Calculated properties

compound, space group, method, result
Y4N3, "R-3m, rhombohedral", r²SCAN+rVV10, ρλ along the worst axis 138 ×10⁻¹⁶ Ω m²
SrCa2Ag, "Pnma, orthorhombic", r²SCAN, ρλ along the worst axis 34.8 ×10⁻¹⁶ Ω m²; spin polarization of the current 15 %
Ca8PtIn2, "C2/m, monoclinic", r²SCAN, ρλ along the worst axis 39.9 ×10⁻¹⁶ Ω m²
Rh5BeGa4, "P4/mmm, tetragonal", r²SCAN, ρλ along the worst axis 24.5 ×10⁻¹⁶ Ω m²
MnNiSb4, "P2/m, monoclinic", r²SCAN, ρλ along the worst axis 34.7 ×10⁻¹⁶ Ω m²
Sr2Ni3, "Cmce, orthorhombic", r²SCAN, ρλ along the worst axis 45.5 ×10⁻¹⁶ Ω m²
Y2Ir3GaSi4, P-4m2, r²SCAN, ρλ along the worst axis 37.1 ×10⁻¹⁶ Ω m²
TiPd2Au6, C2/m, r²SCAN, ρλ along the worst axis 18.1 ×10⁻¹⁶ Ω m²